DFT results

crystal	symmetry	system	method	remark	result
ZnFeO<sub>2</sub>	P4/mmm	-	PBEsol	-	electronic density of states at the Fermi level N(E<sub>F</sub>) 0.571 states/eV per atom; average electron speed at the Fermi level 2.221 10⁵ m/s; spin polarization ratio near the Fermi energy -97.73 %; maximum local spin moment 3.416 μB
In2AlTe2S2	P3m1	-	r2SCAN+D3(BJ)	-	electronic density of states at the Fermi level N(E<sub>F</sub>) 0.419 states/eV per atom
TaZrSi2	R-3m	on the lattice of TaNbSi2	r2SCAN	-	electronic density of states at the Fermi level N(E<sub>F</sub>) 0.537 states/eV per atom; average electron speed at the Fermi level 5.340 10⁵ m/s
BaSrV<sub>2</sub>O<sub>6</sub>	P4/mmm	-	PBEsol	-	electronic density of states at the Fermi level N(E<sub>F</sub>) 0.348 states/eV per atom
PtBi4	P4/nbm	+5.4% shear strain between [110] and [001]	PBE	doubtful	electronic density of states at the Fermi level N(E<sub>F</sub>) 0.466 states/eV per atom
Fe<sub>2</sub>CoNi	P4/mmm	-	PBEsol	-	electronic density of states at the Fermi level N(E<sub>F</sub>) 1.081 states/eV per atom; average electron speed at the Fermi level 3.103 10⁵ m/s; spin polarization ratio near the Fermi energy -41.86 %; maximum local spin moment 2.539 μB
A15 Mo3Ge	Pm-3n	on the lattice of Mo3Pt	r2SCAN	-	electronic density of states at the Fermi level N(E<sub>F</sub>) 0.424 states/eV per atom
rock-salt TiC	-	-	r2SCAN	-	electronic density of states at the Fermi level N(E<sub>F</sub>) 0.133 states/eV per atom
TaSnSe<sub>4</sub>	P2/m	-	PBE+D3(BJ)	-	electronic density of states at the Fermi level N(E<sub>F</sub>) 0.490 states/eV per atom
IrCoAl2	P21	-	LDA	-	electronic density of states at the Fermi level N(E<sub>F</sub>) 0.546 states/eV per atom; maximum local spin moment 0.000 μB
Al<sub>2</sub>PBi	R-3m	-1.2% (0001) biaxial strain	PBE	-	electronic density of states at the Fermi level N(E<sub>F</sub>) 0.405 states/eV per atom; average electron speed at the Fermi level 10.33 10⁵ m/s
Sr<sub>2</sub>ZrVO<sub>6</sub>	P4/mmm	-	WC	-	electronic density of states at the Fermi level N(E<sub>F</sub>) 0.258 states/eV per atom; spin polarization ratio near the Fermi energy 99.98 %; maximum local spin moment 0.921 μB